{"formula": "Hf2ZrNbS8", "sg": "Pm", "xc": "TASK", "near-Fermi-level density of states (DOS, window half-width ≈ 0.4 eV) [states/eV per atom]": 0.282}
{"formula": "Mo6PtAl", "sg": "P-4m2", "case": "neutral Al-on-Pt antisite, 32-atom cell", "xc": "r2SCAN", "near-Fermi-level density of states (DOS, window half-width ≈ 0.4 eV) [states/eV per atom]": 0.651}
{"formula": "Y8CTe3S3", "sg": "#166", "case": "neutral Y monovacancy (V_Y) (3-fold site), 30-atom supercell", "xc": "r2SCAN", "near-Fermi-level density of states (DOS, window half-width ≈ 0.4 eV) [states/eV per atom]": 0.504}
{"formula": "Sr2AuGe3", "sg": "Fmmm", "case": "Zn substituting for Au, 1 in 4", "xc": "r2SCAN", "near-Fermi-level density of states (DOS, window half-width ≈ 0.4 eV) [states/eV per atom]": 0.239}
{"formula": "La2Au3Zn6", "sg": "P31m", "case": "neutral Zn vacancy (8-fold site), 33-atom cell", "xc": "BEEF-vdW", "near-Fermi-level density of states (DOS, window half-width ≈ 0.4 eV) [states/eV per atom]": 0.627}
{"formula": "Hf5Co2Sb", "sg": "#69", "case": "neutral Hf-on-Co antisite defect (Hf_Co), 32-atom supercell", "xc": "vdW-DF2", "near-Fermi-level density of states (DOS, window half-width ≈ 0.4 eV) [states/eV per atom]": 1.020}
{"formula": "PdAg3", "sg": "#194", "case": "substitutional Li impurity at the Ag site (Li_Ag), on 1 of 18 sublattice sites", "xc": "r2SCAN+SOC", "near-Fermi-level density of states (DOS, window half-width ≈ 0.4 eV) [states/eV per atom]": 0.265}
{"formula": "TiCo2Al2", "sg": "#139", "case": "substitutional Nb impurity at the Ti site (Nb_Ti), on 1 of 5 sublattice sites", "xc": "PBEsol+SOC", "remark": "doubtful: the average over energy may be far from the value at the Fermi level itself, and can even change the other way", "near-Fermi-level density of states (DOS, window half-width ≈ 0.4 eV) [states/eV per atom]": 0.923}
{"formula": "Ta3MoGa2C2", "sg": "#156", "case": "substitutional Li impurity at the Ga site (Li_Ga) (next to 6 Ga and 6 Ta), on 1 of 8 sublattice sites", "xc": "HSEsol", "near-Fermi-level density of states (DOS, window half-width ≈ 0.4 eV) [states/eV per atom]": 0.307}
{"formula": "Ti4ZnGe7", "sg": "#119", "case": "neutral Zn monovacancy (V_Zn), 48-atom supercell", "xc": "r2SCAN", "near-Fermi-level density of states (DOS, window half-width ≈ 0.4 eV) [states/eV per atom]": 0.427}
{"formula": "Pd6SnBi2", "sg": "#8", "case": "substitutional Sb impurity at the Sn site (Sb_Sn), on 1 of 4 sublattice sites", "xc": "BEEF-vdW", "near-Fermi-level density of states (DOS, window half-width ≈ 0.4 eV) [states/eV per atom]": 0.394}
{"formula": "BiSb2GaTe6", "sg": "#8", "case": "neutral Te monovacancy (V_Te) (site 4 of 6), 30-atom supercell", "xc": "HSE06", "remark": "doubtful: the average over energy may be far from the value at the Fermi level itself, and can even change the other way", "near-Fermi-level density of states (DOS, window half-width ≈ 0.4 eV) [states/eV per atom]": 0.248}
{"formula": "trivanadium tetrasulfide", "sg": "#176", "case": "substitutional Br impurity at the S site (Br_S) (4-fold site), 12.5% Br-doped", "xc": "optB88-vdW", "near-Fermi-level density of states (DOS, window half-width ≈ 0.4 eV) [states/eV per atom]": 0.508}
{"formula": "CoAl6Ge2", "sg": "P31m", "case": "neutral Al-on-Ge antisite, 27-atom cell", "xc": "LDA", "near-Fermi-level density of states (DOS, window half-width ≈ 0.4 eV) [states/eV per atom]": 0.270}
{"formula": "Ti4AlC3", "sg": "#194", "xc": "r2SCAN+D3(BJ)", "near-Fermi-level density of states (DOS, window half-width ≈ 0.4 eV) [states/eV per atom]": 0.262}
{"formula": "ZrPd3", "sg": "I4/mmm", "case": "neutral Zr-on-Pd antisite (site 2 of 2), 32-atom cell", "xc": "PBEsol", "near-Fermi-level density of states (DOS, window half-width ≈ 0.4 eV) [states/eV per atom]": 0.443}